Calculated properties

## FrEuBi (P4/nmm)
r2SCAN+rVV10 shifted to the HSE06 gap results
static index of refraction (electronic only): 2.68
high-frequency dielectric constant: 7.16
real refractive index (589 nm): 2.65
optical birefringence (λ → ∞): 0.050
birefringence at 589 nm: 0.178
absorption threshold for vertical transitions at α = 1 μm⁻¹: 1.24 eV

## orthorhombic WIrP (#62)
r²SCAN results
abs. cross section per particle volume (small sphere in water, 400–700 nm): 8.4 μm²/μm³
abs. cross section per particle volume (small sphere in water, 700–1350 nm): 2.1 μm²/μm³

## triclinic C8H14CdO12 (#2)
r2SCAN+rVV10 results
electron density-of-states effective mass: 6.0 mₑ
effective density of states in the conduction band at 300 K: 3.7e+20 per cm³
splitting between the lowest and second-lowest conduction bands: 0.26 eV
mh: 9.1 mₑ
mdh*: 7.2 mₑ
valence-band effective DOS at 300 K: 4.9e+20 per cm³

## MnCoRh4Ga2 (P4/mmm)
r²SCAN results
CIELAB lightness L*: 79
a*: 0.00
b* coordinate in CIELAB colour space: 1
CIELAB chroma: 1

## Hf2NbC3 (P-3m1)
r²SCAN results
Hf 5d contribution to N(EF) in states per eV per Hf atom: 0.16
Nb 4d contribution to N(EF) in states per eV per Nb atom: 0.63
C 2p contribution to N(EF) in states per eV per C atom: 0.16

## trigonal ordered W0.5Mo0.5Se1.5S0.5 (#156)
r2SCAN+rVV10 shifted to the HSE06 gap results
calculated absorption edge offset above Eg: 0.87 eV
absorption threshold for vertical transitions at α = 10 μm⁻¹: 2.07 eV
absorption coefficient at 589 nm from direct transitions: 11 per μm
maximum theoretical PV efficiency for a 0.5-micrometer-thick absorber (direct absorption only): 12.0 %

## triclinic S4Br2O15 (#1)
r2SCAN+rVV10 results
average Bader volume per S atom: 4.0 Å³
average Bader volume per Br atom: 19.0 Å³
average Bader volume per O atom: 15.5 Å³

## hexagonal Hf3Ni2RhGa3 (#189)
r²SCAN results
bulk modulus B: 166 GPa